First-principles data

Formula; Space group; System; Functional; Remark; Result
Ru; P63/mmc; cleavage through a sheet of Ta on Ru sites in the (0001) plane, 7.9 Ta per nm² or 1 per 2 primitive cells of the plane, neutral cell, cut between atomic planes 2.13 Å apart; r²SCAN; not checked against measurements; "change in unrelaxed cleavage energy per Ta atom with respect to the pristine crystal -0.09 eV; critical cleavage stress σc for rigid separation 38.1 GPa; change in peak cohesive stress (σ_max − σ_max,pure)/σ_max,pure -3.8 %"
Al3Cu2; #164; freestanding [0001]-oriented nanowire, 0.43 nm in diameter,, modeled as a periodic Al3Cu2 cell of 5 atoms; r²SCAN; this method missed its lab check on elements' work functions; work function 4.06 eV